At the rev-vdW-DF2//r²SCAN+rVV10 level, initially clean monoclinic HfO2(-111) with 3.1 O atoms per nm² replaced by S (1.31 nm² slab cell) shows a ΔV_vac relative to the unmodified surface, referenced to the bulk-like potential in the slab interior of 0.82 eV.